First-principles data

Q: What does DFT-r2SCAN give for Sc5Se6 in C2/m?
A: The shear modulus is 49 GPa and the modulus of elasticity in tension is 119 GPa.

Q: What does DFT-r2SCAN give for AuHf2(PO4)3 in C2?
A: The shear modulus is 47 GPa and the modulus of elasticity in tension is 124 GPa.

Task: estimate the r2SCAN+D4 result for SiSe2 (silicon diselenide) in P2_1/c.
Answer: shear modulus 9 GPa and modulus of elasticity in tension 22 GPa

Task: estimate the r2SCAN+U result for MnTiO4 in P2_12_12.
Answer: shear modulus 121 GPa and modulus of elasticity in tension 309 GPa

Task: estimate the r2SCAN+rVV10 result for TlErTe2 in R-3m.
Answer: shear modulus 23 GPa and modulus of elasticity in tension 57 GPa

Task: estimate the DFT-r2SCAN result for Ba5Sn2O9 in C2/m.
Answer: shear modulus 45 GPa and modulus of elasticity in tension 118 GPa

Task: estimate the DFT-r2SCAN result for RbNa2VO4 in I-42m.
Answer: shear modulus 21.8 GPa and modulus of elasticity in tension 56.7 GPa

Q: What does r2SCAN+rVV10 give for Bi2SeS2 in Pnma?
A: The shear modulus is 12 GPa and the modulus of elasticity in tension is 33 GPa.